Computed values

compound; space group; system; theory; remark; result
Mo3B2; P4/mbm; -; DFT (r2SCAN); -; density of states within about 0.2 eV of the Fermi energy 0.466 states/eV per atom
Ta5Mo; Cmmm; at 16 GPa; DFT (PBEsol); -; density of states within about 0.2 eV of the Fermi energy 1.039 states/eV per atom
VTi2Si3; Amm2; (010) in-plane biaxial strain of -0.5%; LAK; -; density of states within about 0.2 eV of the Fermi energy 0.527 states/eV per atom
VTi2ZrC4; C2/m; (001) in-plane biaxial strain of -2.4%; revTPSS; doubtful: the average over energy may be far from the value at the Fermi level itself, and can even change the other way; density of states within about 0.2 eV of the Fermi energy 0.282 states/eV per atom
SnNiAu; P-62m; -; hybrid DFT (HSE06); -; density of states within about 0.2 eV of the Fermi energy 0.429 states/eV per atom
Ni4CoFe2; Imm2; at the lattice parameters of Fe2PtNi4; DFT (r2SCAN); -; "density of states within about 0.2 eV of the Fermi energy 0.903 states/eV per atom; spin polarization ratio near the Fermi energy -66.55 %; highest spin moment of any atom 3.131 μB"
CuNi2AuIn2; Cmmm; +3% uniaxial strain along [001]; DFT (LDA); -; density of states within about 0.2 eV of the Fermi energy 0.611 states/eV per atom
Ge2Ga2Te5; P-3m1; (0001) in-plane biaxial strain of -0.5%; DFT (LDA); -; density of states within about 0.2 eV of the Fermi energy 0.364 states/eV per atom